Calculated properties

FeVN₂ (P4̄m2), Cr substitutional on vanadium, 1 in 8 by DFT-PBEsol (remark: doubtful) => M_tot per cell 3.575 μ_B
scheelite-type WPbO₄, P substitutional on O, 1 in 16 by DFT-PBEsol => M_tot per cell 1 μ_B, max. atomic spin moment m_s 0.276 μ_B
Y2CdSe4 (I41/amd), As substituting for Se, 1 in 16 by DFT (LDA) (remark: doubtful) => M_tot per cell 0.069 μ_B, max. atomic spin moment m_s 0.012 μ_B
Al₂SbAs (P4̄m2), neutral As vacancy, 32-atom cell by DFT (LDA) (remark: doubtful) => M_tot per cell 0.245 μ_B, max. atomic spin moment m_s 0.029 μ_B
Li2ZrTeO6 (R3), neutral Li vacancy (site 1 of 2), 40-atom cell by DFT-r2SCAN => M_tot per cell 1 μ_B, max. atomic spin moment m_s 0.118 μ_B
Zn₂Cd₃S₃Se₂ (Cm), neutral Cd vacancy (site 1 of 3), 30-atom cell by DFT-r2SCAN (remark: doubtful: the moment doesn't fit the electron count, so bands are partly filled on this k-mesh) => M_tot per cell 0.793 μ_B, max. atomic spin moment m_s 0.120 μ_B
Ti₄LaSr₂NaO₁₂ (P4̄2m), neutral antisite Na on the Ti sublattice, 40-atom cell by PBEsol+U => M_tot per cell 2.975 μ_B, max. atomic spin moment m_s 0.298 μ_B
hexagonal La₂O₃, P substitutional on O (4-fold site), 5.56% P by DFT-PBE => M_tot per cell 1 μ_B, max. atomic spin moment m_s 0.420 μ_B
Al₃InO₆ (R3), N substitutional on O (4-fold site), 16.7% N by DFT (LDA) => M_tot per cell 1 μ_B, max. atomic spin moment m_s 0.493 μ_B
InS (P63/mmc), Cd substituting for In, 1 in 16 by PBE+D3(BJ) (remark: doubtful: the moment doesn't fit the electron count, so bands are partly filled on this k-mesh) => M_tot per cell 0.555 μ_B, max. atomic spin moment m_s 0.029 μ_B
stibiocolumbite (SbNbO₄), Sn substitutional on Sb, 25% Sn by DFT (LDA) (remark: doubtful: the moment doesn't fit the electron count, so bands are partly filled on this k-mesh) => M_tot per cell 0.883 μ_B, max. atomic spin moment m_s 0.333 μ_B
CaCl₂ (Fm3̄m), neutral Cl vacancy, 24-atom cell by BLYP => M_tot per cell 1 μ_B, max. atomic spin moment m_s 0.046 μ_B
corundum-type In2O3 (R-3c), Ce substituting for In, 1 in 12 by DFT-PBEsol (remark: doubtful) => M_tot per cell 0.435 μ_B, max. atomic spin moment m_s 0.466 μ_B
Cs2AgInBr6 (I4/mmm), Se substituting for Br, 1 in 18 by DFT-PBE (remark: doubtful) => M_tot per cell 0.334 μ_B, max. atomic spin moment m_s 0.118 μ_B
SnTiMn₂O₆ (R3), Bi substitutional on Ti, 1 in 4 by DFT-PBE => M_tot per cell 1 μ_B, max. atomic spin moment m_s 4.026 μ_B
Cd₄SrBaP₄ (C2/m), neutral Cd vacancy (site 1 of 2), 30-atom cell by DFT-PBEsol (remark: doubtful) => M_tot per cell 0.108 μ_B, max. atomic spin moment m_s 0.025 μ_B
MoW₃S₄Te₄ (P3m1), neutral Mo self-interstitial, 36-atom cell by DFT-r2SCAN => M_tot per cell 0.061 μ_B, max. atomic spin moment m_s 0.012 μ_B
CrMoW₂N₄ (Cm), C substitutional on N (next to 3 Cr and 3 W), 1 in 12 by DFT-PBEsol (remark: doubtful) => M_tot per cell 1.764 μ_B
stannite ZnCu₂GeS₄ (I4̄2m), neutral Ge vacancy, 32-atom cell by DFT-PBEsol => M_tot per cell 0.028 μ_B, max. atomic spin moment m_s 0.002 μ_B
HfSi₇C₈ (Pm), neutral C vacancy (site 7 of 8), 32-atom cell by r2SCAN+rVV10 (remark: doubtful: the moment doesn't fit the electron count, so bands are partly filled on this k-mesh) => M_tot per cell 0.625 μ_B, max. atomic spin moment m_s 0.034 μ_B
NbTaY₂O₈ (C2), neutral Y vacancy (site 2 of 2), 24-atom cell by DFT-PBE => M_tot per cell 3 μ_B, max. atomic spin moment m_s 0.594 μ_B
GeSi₃O₈ (C2/m), Ag substitutional on Si (site 2 of 2), 1 in 9 by DFT-PBE => M_tot per cell 1 μ_B, max. atomic spin moment m_s 0.371 μ_B
SnAl₂Cd₃O₈ (Cm), neutral Al vacancy (site 2 of 2), 28-atom cell by DFT-r2SCAN => M_tot per cell 3 μ_B, max. atomic spin moment m_s 0.542 μ_B
AlInS₃ (R3̄), neutral In vacancy, 30-atom cell by WC => M_tot per cell 3 μ_B, max. atomic spin moment m_s 0.349 μ_B